Calculated properties

When a C atom (in C6H10; bonded to 2 C, and to C of the surface) of reacted 3-hexyne (turned into C7H13 (with CH3 from the slab, on Si)) on amorphous SiO2 with 2.1 OSiMe3 and 2.1 OH per nm² (coverage 0.69 per nm²) is calculated with r²SCAN ΔSCF on r²SCAN+rVV10 geometries (remark: not checked against measurements; one small patch, and a learned potential made the glass; the surface is metastable, as it has a lower form; other products may be lower), the core-level C 1s binding-energy shift (relative to C bonded to 2 C in gaseous hexyne) is -0.58 eV, the initial-state part of the C 1s shift (relative to C bonded to 2 C in gaseous hexyne) is 0.63 eV and the final-state (screening) part of the C 1s shift (relative to C bonded to 2 C in gaseous hexyne) is -1.21 eV.